First-principles data

PBEsol on HSE06 geometries run on hexagonal lanthanum oxide (P-3m1, No. 164), (F_O–Si_La) defect complex, charge +1, spin 1/2, on the O site with 6 La at a mean 2.73 Å, about C1 symmetry, nucleus: La with 7 O at 2.40 to 2.86 Å, 3.8 Å from the atom with the most spin (remark: hardly checked against measurements for such a metal; this charge is never the stable one; the cell is far too small for this state; the orbital term is left out, and may be large; the isotropic part lacks core polarization) finished: ¹³⁹La isotropic hyperfine coupling constant = 35.8 MHz, lanthanum-139 axial hyperfine parameter b (with A∥ = a + 2b) = 10.3 MHz